DFT results

Within DD-PBE0 on HSE06 geometries, nitrogen at the oxygen position next to chlorine at the oxygen position in baddeleyite (zirconia) (charge +1, spin 1/2, on the O site with 3 Zr at a mean 2.09 Å and the O site with 3 Zr at a mean 2.09 Å, about C1 symmetry, nucleus: Zr with 5 O at 2.04 to 2.24 Å, 1 N at 2.16 Å and 1 Cl at 2.63 Å, 2.16 Å from the atom with the most spin) (remark: this charge is never the stable one; the isotropic part is numerically unsure by about 3 MHz; the isotropic part lacks core polarization) is found to have an a_iso(⁹¹Zr) of 13.5 MHz.